First-principles data

DFT-r2SCAN gives Cr$_{6}$V$_{7}$ in No. 166 (+4.5% biaxial strain parallel to (0001)) a volume of 13.2 Å³/atom.
DFT-PBEsol gives Mo2IrAg2Pt3 in Pmm2 a volume of 15.2 Å³/atom.
r2SCAN+D3(BJ) gives 1T-VS$_{2}$ (at 6 GPa) a volume of 15.3 Å³/atom.
rev-vdW-DF2 gives Zr$_{3}$S$_{3}$Se$_{2}$Te in No. 156 a volume of 24.4 Å³/atom.